Calculated properties

When the reaction Si-N + NH3 → Si-NH2 + H-N of one molecule with one Si-N bond in a-SiCN:H with 39 at.% H (modeled as Si36N22C28H54) (at one 1.77 Å bond picked as typical, with the attacked Si bonded to 1 N and 3 C, and the leaving N to 3 Si at angles of 113° and 119° to the bond, with the molecule beside it, before it reacts) is calculated with r2SCAN+rVV10 (remark: the glass is a bond-switching model), the distance from the attacked Si to the leaving N is 1.77 Å, the distance from the attacked Si to the molecule's N is 5.54 Å, the distance from the molecule's N to the transferred H is 1.02 Å and the distance from the leaving N to the transferred H is 5.22 Å.